At the HISS level, RuNiMgGa (F-43m) shows a C44 of 112.8 GPa, a Poisson's ratio (Voigt–Reuss–Hill average) of 0.252, an aggregate compressional wave velocity V_P of 6.094 km s⁻¹, an isotropic aggregate V_S of 3.508 km s⁻¹ and a θ_D from the mean sound velocity of 493.0 K.

According to r²SCAN+D3(BJ), CuIn (P6_3/mmc) (+1.5% [1-100] uniaxial strain) has a near-Fermi-level density of states (DOS, window half-width ≈ 0.2 eV) of 0.418 states/eV per atom, a Fermi velocity averaged over the Fermi surface of 10.58 10⁵ m/s, a strain-induced change in total energy of 0.588 meV/atom and a σ (uniaxial, tension positive) of 0.599 GPa.

According to SOGGA11, Y3Zn2CdIn6 (C2/m) (+2% uniaxial strain along [010]) has a near-Fermi-level density of states (DOS, window half-width ≈ 0.4 eV) of 0.406 states/eV per atom, a strain-induced change in total energy of 1.634 meV/atom and a σ (uniaxial, tension positive) of 1.519 GPa.

At the SevenNet-0 (machine-learned potential) level, Mo2TiTe6 (R-3) (remark: doubtful: it includes the strain energy of another functional's geometry) shows an E_f of -0.5 eV atom⁻¹.

At the r²SCAN+SOC level, CdAt2 (R-3m) shows an electron band mass of 0.12 m_e.

According to LDA, Cs2MoOF5 (I4mm) (remark: doubtful) has an electron band mass of 6.83 m_e.

According to PBEsol, GaIn3N3As (P3m1) has a VRH shear modulus G of 27.20 GPa, a VRH-averaged elastic modulus E of 75.11 GPa, a C11 of 151.0 GPa, a C12 of 74.59 GPa, a C13 of 77.21 GPa and a C33 of 190.3 GPa.

According to TASK, In4AlPAs4 (I-4m2) has a directionally averaged hole effective mass (harmonic mean) of 0.173 m_e.

According to SCAN, W2SeSTe2 (P1) (remark: doubtful) has an electron band mass of 0.66 m_e.

At the MACE-MPA-0 (machine-learned potential) level, Sc3Pd2Au (P4/mmm) shows a bulk elastic modulus of 92 GPa.

At the PBEsol level, NaLiTa2S4 (P-3m1) shows a calculated band-gap energy of 0.6 eV.

According to PBEsol, spinel CdIn2O4 (Fd-3m) (+2% biaxial strain in the (110) plane) (remark: doubtful) has a static relative permittivity of 12.

According to PBEsol, Al2Ag2Se3S (Cm) (at 2 GPa) has a calculated minimum vertical band gap of 1.211 eV.

At the LDA level, TaB4 (P6_3/mmc) shows a cell volume per atom of 8 A^3/atom.

According to HSE06+D3, HfTiZr2S6Se2 (Cm) has a mean Hf–neighbor distance (6 nearest neighbors) of 2.565 Å and a mean Ti–neighbor distance (6 nearest neighbors) of 2.485 Å.

At the r2SCAN level, SrMgAu2Si2 (P-3m1) (on the lattice of SrMgCu2Si2) shows a softest optical mode frequency at q = 0 (negative if unstable) of 67.76 cm^-1.

At the PBEsol level, Sr2CN2I2 (C2/m) shows a softest optical mode frequency at q = 0 (negative if unstable) of 51.49 cm^-1.

At the PET-OMAD-S (machine-learned potential) level, MoCu (Pmma) shows a cell volume per atom of 13 A^3/atom.

At the vdW-DF3-opt2 level, V2Te (P4/nmm) shows a near-Fermi-level density of states (DOS, window half-width ≈ 0.2 eV) of 0.876 states/eV per atom, a VRH shear modulus G of 27.28 GPa, a VRH-averaged elastic modulus E of 72.26 GPa, a C11 of 162.0 GPa, a C12 of 86.00 GPa and a C13 of 25.34 GPa.

At the r2SCAN level, Pd2P4S5O7 (P1) shows an E_f of -1.2 eV atom⁻¹.

According to optB88-vdW, BaO3 (Aea2) (2.5 GPa) (remark: without LO-TO splitting) has a highest optical phonon frequency at Γ of 850 cm^-1.

According to HSE06, CsOsF6 (R-3m) (+2.4% shear strain between [1-100] and [11-20]) has an average nearest-neighbor distance of 2.039 Å, a d_min(F–first shell) of 1.879 Å and a d_max from F to its first coordination shell of 1.880 Å.

According to BLYP, LaYO4 (Cm) (remark: doubtful) has a directionally averaged hole effective mass (harmonic mean) of 1.755 m_e.

At the PBEsol level, CdB (R-3m) (on the lattice of MgB) shows a near-Fermi-level density of states (DOS, window half-width ≈ 0.2 eV) of 0.251 states/eV per atom, a Fermi velocity averaged over the Fermi surface of 9.720 10⁵ m/s, an orientationally averaged unscreened plasma frequency of 8.293 eV, a basal-plane Drude plasma energy ħω_p of 8.499 eV, a free-carrier plasma energy in the c direction of 7.864 eV and an orientationally averaged ρλ figure of merit of 9.156 10⁻¹⁶ Ω m².

At the PBEsol level, Co2RuAl2 (C2/m) shows a near-Fermi-level density of states (DOS, window half-width ≈ 0.4 eV) of 0.868 states/eV per atom, a DOS spin polarization near E_F of -35.72 %, a frequency of the highest optical mode at Γ in the computed cell of 415.5 cm^-1 and a largest on-site spin moment of 1.344 μB.

At the PBEsol level, Fe5Si (Cmmm) (remark: doubtful: it relaxed to a cell whose proportions differ from the given one's by over 8%) shows a net spin moment of 1.4 Bohr magnetons per atom.

According to PBEsol, Al3Ge (Pm-3m) has a bulk elastic modulus of 77 GPa.

At the HSE12 level, Sc2SiSe (R-3m) shows a near-Fermi-level density of states (DOS, window half-width ≈ 0.2 eV) of 0.112 states/eV per atom.

According to r2SCAN, Pd4GeSi (P4mm) has a calculated band-gap energy of 0.0 eV.

According to PBEsol, BaSrTa2N2O4 (I4mm) has an electron band mass of 0.46 m_e.

According to r²SCAN+D3(BJ), HfTiSe4 (P2/m) (ε_biax = +2% in the (100) plane) (remark: without LO-TO splitting) has a highest optical phonon frequency at Γ of 263 cm^-1.

According to r2SCAN, FrK2I2Br (Cm) (remark: without LO-TO splitting) has a highest optical phonon frequency at Γ of 133 cm^-1.